Computed values

Within r²SCAN+rVV10, OH adsorbed on bare anatase TiO2(001) (coverage 0.78 per nm², intact) (remark: the real surface's reconstruction is left out; the surface is metastable, as it has a lower form; a bond of the surface opens) is found to have a shortest adsorbate–surface O–Ti distance of 1.74 Å, a shortest hydrogen-to-acceptor distance, O-H···O, with the H from the adsorbate of 1.50 Å and a largest-magnitude change in O-H bond length on adsorption (signed) of 0.051 Å.